First-principles data

Compound & System & Theory & Remark & Initial-state shift in O 1s core-electron binding energy (ΔCEBE) from its perfect-crystal value, for a single atom 2.0 Å from the defect center [eV] & Initial-state O 1s BE shift vs. pristine bulk (one atom at 2.1 Å from the defect center, lower-valued of 2 distinct environments there) [eV] & Initial-state ΔE$_{B}$(O 1s) w.r.t. perfect crystal (one atom at r = 2.1 Å from defect center, higher-valued of 2 site types at this r) [eV] & Initial-state O 1s BE shift vs. pristine bulk (one atom at 2.2 Å from the defect center, lower-valued of 2 distinct environments there) [eV] & Initial-state ΔE$_{B}$(O 1s) w.r.t. perfect crystal (one atom at r = 2.2 Å from defect center, higher-valued of 2 site types at this r) [eV] & Initial-state shift in O 1s core-electron binding energy (ΔCEBE) from its perfect-crystal value, for a single atom 2.3 Å from the defect center [eV] \\
\hline
baddeleyite-type HfO$_{2}$ & Os$_\text{Hf}$ defect, charge state -2 & r²SCAN & such values missed their lab check & -0.12 & -0.50 & -0.02 & -0.45 & -0.19 & -0.62 \\